{"compound": "Cu2 Ga1 Ni3", "space_group": "Cmmm", "method": "MACE-MPA-0 (machine-learned potential)", "remark": "without LO-TO splitting", "highest zone-center phonon frequency [cm⁻¹]": 246}
{"compound": "BaNi4O7", "space_group": "P63/m", "method": "GGA-PBEsol", "remark": "without LO-TO splitting", "highest zone-center phonon frequency [cm⁻¹]": 638}